{"formula": "Sr2La2MgSn3O12", "sg": "P1", "xc": "r2SCAN", "crystallographic density D_x [g/cc]": 6.46, "energy relative to competing phases [meV atom⁻¹]": 11, "cohesive energy (E_coh) [eV atom⁻¹]": 5.60}
{"formula": "ludwigite-type Ni2AlO5B", "xc": "r2SCAN+U", "crystallographic density D_x [g/cc]": 4.87, "energy relative to competing phases [meV atom⁻¹]": -24, "measured": "density 4.65 g/cm³ (X-ray density, X-ray diffraction)"}
{"formula": "Pd2As", "sg": "Cmc21", "xc": "r2SCAN", "crystallographic density D_x [g/cc]": 10.18, "energy relative to competing phases [meV atom⁻¹]": 1, "cohesive energy (E_coh) [eV atom⁻¹]": 4.06, "DOS at the Fermi level [per eV per atom]": 0.28, "measured": "Pd2As (α): density 10.54 g/cm³ (X-ray density)"}
{"formula": "HgAg2SiSe2S2", "sg": "C2", "xc": "r2SCAN", "crystallographic density D_x [g/cc]": 5.79, "energy relative to competing phases [meV atom⁻¹]": 37, "cohesive energy (E_coh) [eV atom⁻¹]": 3.10}
{"formula": "SnCa2O4", "sg": "Pbam", "xc": "r2SCAN", "crystallographic density D_x [g/cc]": 4.79, "energy relative to competing phases [meV atom⁻¹]": -26, "cohesive energy (E_coh) [eV atom⁻¹]": 5.42}
{"formula": "Y2Ni3Ir", "sg": "R-3m", "xc": "PBEsol", "crystallographic density D_x [g/cc]": 9.80, "energy relative to competing phases [meV atom⁻¹]": -12, "DOS at the Fermi level [per eV per atom]": 1.09}
{"formula": "BeAl2SiN4", "sg": "I-42m", "xc": "r2SCAN", "crystallographic density D_x [g/cc]": 3.25, "energy relative to competing phases [meV atom⁻¹]": 50, "cohesive energy (E_coh) [eV atom⁻¹]": 5.82}
{"formula": "GaHf2Sb3", "sg": "P-4m2", "xc": "r2SCAN", "crystallographic density D_x [g/cc]": 9.91, "energy relative to competing phases [meV atom⁻¹]": -18, "cohesive energy (E_coh) [eV atom⁻¹]": 4.38, "DOS at the Fermi level [per eV per atom]": 0.34}
{"formula": "Ag2SiS3", "sg": "P21/c", "xc": "PBEsol", "crystallographic density D_x [g/cc]": 4.59, "energy relative to competing phases [meV atom⁻¹]": 5, "measured": "density 4.3988 g/cm³ (monoclinic, calculated from X-ray cell)"}
{"formula": "MgCu2GeSe4", "sg": "I-42m", "xc": "r2SCAN+rVV10", "crystallographic density D_x [g/cc]": 5.02, "energy relative to competing phases [meV atom⁻¹]": 24, "cohesive energy (E_coh) [eV atom⁻¹]": 3.68}
{"formula": "TlZn4P3", "sg": "R-3m", "xc": "r2SCAN+rVV10", "crystallographic density D_x [g/cc]": 5.89, "energy relative to competing phases [meV atom⁻¹]": 38, "cohesive energy (E_coh) [eV atom⁻¹]": 2.66, "DOS at the Fermi level [per eV per atom]": 0.07}
{"formula": "TiLi2TeO6", "sg": "Pnn2", "xc": "r2SCAN+rVV10", "crystallographic density D_x [g/cc]": 4.59, "energy relative to competing phases [meV atom⁻¹]": -18, "cohesive energy (E_coh) [eV atom⁻¹]": 5.02}
{"formula": "AlCa3Ge3", "sg": "Imm2", "xc": "r2SCAN", "crystallographic density D_x [g/cc]": 3.59, "energy relative to competing phases [meV atom⁻¹]": 54, "cohesive energy (E_coh) [eV atom⁻¹]": 3.70, "DOS at the Fermi level [per eV per atom]": 0.40}
{"formula": "monoclinic WO3", "sg": "P21/c", "xc": "r2SCAN", "crystallographic density D_x [g/cc]": 7.18, "energy relative to competing phases [meV atom⁻¹]": -48, "cohesive energy (E_coh) [eV atom⁻¹]": 6.44, "measured": "density 7.2 g/cm³ (monoclinic), cohesive energy 2439.8 kJ/mol, or 6.3217 eV per atom (enthalpy of atomisation at 298.15 K)"}
{"formula": "CdBeGe2P4", "sg": "I-4", "xc": "r2SCAN+rVV10", "crystallographic density D_x [g/cc]": 4.11, "energy relative to competing phases [meV atom⁻¹]": 42, "cohesive energy (E_coh) [eV atom⁻¹]": 3.65}
{"formula": "LiGe2Te3", "sg": "C2/m", "xc": "r2SCAN+rVV10", "crystallographic density D_x [g/cc]": 5.22, "energy relative to competing phases [meV atom⁻¹]": 46, "cohesive energy (E_coh) [eV atom⁻¹]": 3.18}